Calculated properties

Ga4BP4Sb (R3m, No. 160), under an applied pressure of 6 GPa | HSE06 hybrid DFT | DOS near EF (about ±0.2 eV) 0.078 states/eV per atom
VNi (Pm-3m, No. 221) | r2SCAN meta-GGA (remark: doubtful) | atomic volume 12.4 Å3/atom
Mg7S2Se3Te2 (R3m, No. 160) | PET-OMAD-S (machine-learned potential) | stiffness matrix element C44 10.08 GPa | VRH Poisson's ratio 0.369 | longitudinal acoustic velocity (polycrystalline average) 4.323 km s⁻¹ | transverse wave speed cT in a polycrystalline solid 1.969 km s⁻¹ | θD from the mean sound velocity 220.5 K
Ba4MgTe5 (R-3m) | HSE06 hybrid DFT (remark: without LO-TO splitting) | highest optical phonon frequency at Γ 200 cm-1
MgNb2Ti (P4/mmm, No. 123), at the lattice parameters of MgZr2Ti | LAK | DOS near EF (about ±0.2 eV) 1.460 states/eV per atom | Fermi-surface average of vF 1.728 10⁵ m/s
Li4HF3 (Pm-3m, No. 221), shear strain of +2.25% between the [110] and [001] directions | PET-MAD-S 1.6 (machine-learned potential) | strain energy per atom 0.734 meV per atom | shear stress σs 1.335 GPa
WPt3 (P4/mmm, No. 123) | HSE06 hybrid DFT (remark: doubtful: it includes the strain energy of another functional's geometry) | E_form -0.27 eV per atom
KLi2F3 (Immm, No. 71) | r²SCAN+SOC | atomic volume 11.4 Å3/atom
ordered Sn0.375Si0.125Ge0.5 (Amm2, No. 38) | rev-vdW-DF2 (remark: without LO-TO splitting) | highest optical phonon frequency at Γ 315 cm-1
InAl3P3Sb (Amm2, No. 38), at the lattice parameters of GaAl3P3Sb | r2SCAN meta-GGA | mean NN distance 2.410 Å | mean distance between the indium site and the 4 closest atoms 2.558 Å
WF3 (C2/m, No. 12) | HSE06 hybrid DFT | calculated minimum vertical band gap 1.063 eV
γ-InSe | HSE06+D3(BJ) | calculated minimum vertical band gap 1.155 eV; vs experiment: smallest direct gap = 1.35 eV (rhombohedral)
CoPb2 (I4/mcm, No. 140) | HSE06 hybrid DFT | atomic volume 20.3 Å3/atom
Hf2NbMo3 (R-3m) | PET-OMAD-S (machine-learned potential) | B0 170 GPa
SOBr2 (P21/m, No. 11) | rVV10 (remark: without LO-TO splitting) | highest optical phonon frequency at Γ 1150 cm-1
Ta3W2Ti (P4/mmm, No. 123) | GGA-PBEsol | lowest q = 0 optical phonon frequency ν_opt (minus sign if imaginary) 67.03 cm-1 | 300 K lattice-scattering resistivity in the basal plane 19.05 micro-ohm cm | phonon contribution to the c-axis resistivity at 300 K 47.51 micro-ohm cm | e-ph coupling constant 0.892 | electronic mean free path ℓ at 300 K 3.512 nm
InGa2PSb2 (Cm) | PET-MAD-S 1.6 (machine-learned potential) | B0 52 GPa
Cs2AgPbF6 (Fm-3m, No. 225) | TM | atomic volume 19.3 Å3/atom
Ag3VSSe3 (R3m) | HSE06 hybrid DFT | calculated Eg 1.55 eV
BaRaCaSeO6 (F-43m) | r²SCAN+D3(BJ) (remark: doubtful) | hole effective mass (harmonic mean over directions) 1.969 m₀
Nb4Ta3TiSi4 (C2/m, No. 12) | r²SCAN+SOC | DOS near EF (about ±0.4 eV) 0.519 states/eV per atom
ScRhAu4 (C2/m, No. 12) | GGA-PBEsol | mean distance between the rhodium site and the 12 closest atoms 2.858 Å
Si4GeSn3 (Pmm2) | SCAN+rVV10 | atomic volume 25.1 Å3/atom
Nb2NiAl3 (P63/mmc, No. 194) | HSE06 hybrid DFT | lowest q = 0 optical phonon frequency ν_opt (minus sign if imaginary) 140.1 cm-1
Ga3As3Te4Se2 (P-1, No. 2) | GGA-PBEsol | atomic volume 23.9 Å3/atom
Ga2Al2As2PSb (P2, No. 3) | DFT-LDA | calculated Eg 0.37 eV
Zr2CoSi2 (Immm) | BEEF-vdW | E_form -0.86 eV per atom
Pd4PtAg4 (I4/mmm, No. 139), uniaxial strain ε = +2% along [001] | GGA-PBEsol | atomic volume 15.5 Å3/atom
LaMnSbO6 (P312, No. 149), ε_biax = -3% in the (10-10) plane | HSE06 hybrid DFT | calculated Eg 4.14 eV
delafossite AgInO2, uniaxial strain ε = -2% along [11-20] | PET-OMat-S+D3(BJ) (machine-learned potential) | lowest q = 0 optical phonon frequency ν_opt (minus sign if imaginary) 76.64 cm-1
YInS2 (R-3m, No. 166) | MACE-MPA-0 (machine-learned potential) (remark: without LO-TO splitting) | highest optical phonon frequency at Γ 257 cm-1
VPdSi2 (P4/mmm, No. 123) | PET-OMAD-S (machine-learned potential) | lowest q = 0 optical phonon frequency ν_opt (minus sign if imaginary) 52.10 cm-1